{"formula": "β-Si3N4(0001) with mixed OH/NH termination (6.0 and 6.0 groups per nm², respectively)", "case": "reaction O-H* + HfCl4 → O-HfCl3* + HCl at a full inhibitor layer of (dimethylamino)trimethylsilane (bound by SiMe3(NMe2) + H* → SiC3H9* + C2H7N; 2.0 per nm²), less one molecule per cell,, surface cell area 1.50 nm², p = 10 Pa", "xc": "transition-state theory on optB88-vdW//r²SCAN+rVV10", "remark": "not checked against measurements; from a constrained structure, not a true saddle; the slab has a lower form; with estimated vibrations", "activation energy of the reaction from the adsorbed state, from the local Arrhenius slope at 250 °C [eV]": 1.48, "log10(k/s⁻¹) from the adsorbed state at 250 °C": -1.2, "log10 of the probability of reaction per gas-surface collision at 250 °C": -1.2}
{"formula": "amorphous SiO2 with 4.1 OH per nm²", "case": "reaction CHO2* + H2O → HCOOH + OH* at a full inhibitor layer of HCOOH (bound by HCOOH + OH* → CHO2* + H2O; 4.1 per nm²), 1.45 nm² cell, gas at 10 Pa", "xc": "transition-state theory on HSE06-D3(BJ)//r²SCAN+rVV10", "remark": "r2SCAN+rVV10 missed its lab check on layers' densities and losses; one patch of a glass that a learned potential made; the reference surface relaxed to a lower form; the slab has a lower form", "activation energy of the reaction from the adsorbed state, from the local Arrhenius slope at 250 °C [eV]": 0.37, "log10(k/s⁻¹) from the adsorbed state at 250 °C": 6.8, "log10(k_rev/s⁻¹) at 250 °C": 5.5, "EA (Arrhenius) for volatile product desorption at 250 °C [eV]": 0.37, "log10 k_des (k_des in s⁻¹) for the gaseous product at 250 °C": 12.6, "log10 of the probability of reaction per gas-surface collision at 250 °C": -4.0}
{"formula": "clean Ru(0001)", "case": "reaction Ru(tmm)(CO)3 → C7H5O3Ru* + H* (by C-H scission; Ru(tmm)(CO)3 = tricarbonyl(trimethylenemethane)ruthenium) at a full inhibitor layer of ethanethiol (bound by EtSH → C2H5S* + ½ H2; 6.3 per nm²), less one molecule per cell,, surface cell area 1.57 nm², p = 10 Pa", "xc": "transition-state theory on rev-vdW-DF2//r²SCAN+rVV10", "remark": "not checked against measurements; an unconfirmed saddle; the inhibitors move aside, over an unknown barrier; with estimated vibrations", "activation energy of the reaction from the adsorbed state, from the local Arrhenius slope at 250 °C [eV]": 2.08, "log10(k/s⁻¹) from the adsorbed state at 250 °C": -7.6, "log10(k_rev/s⁻¹) at 250 °C": 2.1, "log10 of the probability of reaction per gas-surface collision at 250 °C": -22.5}
{"formula": "clean TiN(100)", "case": "reaction [C5H7O2]* + Ru(PhEt)(Et-chd) → [C5H7O2]Ru(PhEt)* + Et-chd (Ru(PhEt)(Et-chd) = (1-ethyl-1,4-cyclohexadiene)(ethylbenzene)ruthenium) at a full inhibitor layer of acetylacetone (enol) (bound by Hacac → C5H7O2* + ½ H2; 3.4 per nm²), less one molecule per cell,, surface cell area 1.78 nm², p = 10 Pa", "xc": "transition-state theory on optB88-vdW//r²SCAN+rVV10", "remark": "not checked against measurements; a higher saddle may lie on the way; from a constrained structure, not a true saddle; its electronic state is in doubt; with estimated vibrations", "activation energy of the reaction from the adsorbed state, from the local Arrhenius slope at 250 °C [eV]": 2.21, "log10(k/s⁻¹) from the adsorbed state at 250 °C": -7.3}
{"formula": "clean W(110)", "case": "reaction Hf(MeCp)2Me(OMe) → Hf(MeCp)2(OMe)* + Me* (Hf(MeCp)2Me(OMe) = methoxo(methyl)bis(methylcyclopentadienyl)hafnium) at a full inhibitor layer of (dimethylamino)trimethylsilane (bound by SiMe3(NMe2) → SiC5H14N* + ½ H2; 2.0 per nm²), less one molecule per cell,, surface cell area 1.48 nm², p = 10 Pa", "xc": "transition-state theory on optB88-vdW//r²SCAN+rVV10", "remark": "not checked against measurements; from a constrained structure, not a true saddle; with estimated vibrations", "activation energy of the reaction from the adsorbed state, from the local Arrhenius slope at 250 °C [eV]": 0.38, "log10(k/s⁻¹) from the adsorbed state at 250 °C": 9.4, "log10(k_rev/s⁻¹) at 250 °C": 9.3, "base-10 logarithm of the per-site forward rate in s⁻¹ at 250 °C, assuming no reverse reaction": 4.1}
{"formula": "amorphous HfO2 surface bearing 6.7 OH groups per nm²", "case": "reaction [C4H9O3P]H* + Hf(NEtMe)4 → [C4H9O3P]Hf(NEtMe)3* + HNEtMe (Hf(NEtMe)4 = tetrakis(ethylmethylamido)hafnium) at a full inhibitor layer of butylphosphonic acid (bound by BuPO3H2 + OH* → PC4H10O3* + H2O; 3.3 per nm²), less one molecule per cell,, surface cell area 1.19 nm², p = 10 Pa", "xc": "transition-state theory on ωB97M-V//r²SCAN+rVV10", "remark": "not checked against measurements; an unconfirmed saddle; one patch of a glass that a learned potential made; with estimated vibrations", "activation energy of the reaction from the adsorbed state, from the local Arrhenius slope at 250 °C [eV]": 0.69, "log10(k/s⁻¹) from the adsorbed state at 250 °C": 4.4, "log10 of the probability of reaction per gas-surface collision at 250 °C": -2.3}
{"formula": "amorphous Al2O3 surface bearing 7.2 OH groups per nm²", "case": "reaction O-H* + AlMe2(OiPr) → O-AlMe(OiPr)* + CH4 (AlMe2(OiPr) = isopropoxodimethylaluminium) at a full inhibitor layer of bis(dimethylamino)dimethylsilane (bound by SiMe2(NMe2)2 + H* → SiC4H12N* + C2H7N; 1.8 per nm²), less one molecule per cell,, surface cell area 1.11 nm², p = 10 Pa", "xc": "transition-state theory on optB88-vdW//r²SCAN+rVV10", "remark": "not checked against measurements; one patch of a glass that a learned potential made; the slab has a lower form; with estimated vibrations", "activation energy of the reaction from the adsorbed state, from the local Arrhenius slope at 250 °C [eV]": 0.56, "log10(k/s⁻¹) from the adsorbed state at 250 °C": 8.5, "log10(k_rev/s⁻¹) at 250 °C": -1.4, "log10 of the probability of reaction per gas-surface collision at 250 °C": 0.0}
{"formula": "bare Mo(110)", "case": "reaction MoCp2H2 → C10H11Mo* + H* (by C-H scission; MoCp2H2 = bis(cyclopentadienyl)dihydridomolybdenum) at a full inhibitor layer of bis(dimethylamino)dimethylsilane (bound by SiMe2(NMe2)2 → SiC6H17N2* + ½ H2; 2.0 per nm²), 1.54 nm² cell, gas at 10 Pa", "xc": "transition-state theory on rev-vdW-DF2//r²SCAN+rVV10", "remark": "not checked against measurements; from a constrained structure, not a true saddle; the inhibitors move aside, over an unknown barrier; the top may be a constrained point on the way into the layer; with estimated vibrations", "activation energy of the reaction from the adsorbed state, from the local Arrhenius slope at 250 °C [eV]": 1.47, "log10(k/s⁻¹) from the adsorbed state at 250 °C": -1.9, "log10(k_rev/s⁻¹) at 250 °C": -5.2, "log10 of the probability of reaction per gas-surface collision at 250 °C": -14.0}
{"formula": "clean Cu(111)", "case": "reaction CF3COOH → O2CCF3* + H*, surface cell area 0.88 nm², p = 10 Pa", "xc": "transition-state theory on optB88-vdW//r²SCAN+rVV10", "remark": "r2SCAN+rVV10 missed its lab check on sticking probabilities", "activation energy of the reaction from the adsorbed state, from the local Arrhenius slope at 250 °C [eV]": 0.37, "log10(k/s⁻¹) from the adsorbed state at 250 °C": 9.4, "log10(k_rev/s⁻¹) at 250 °C": 4.8, "log10 of the probability of reaction per gas-surface collision at 250 °C": -3.7}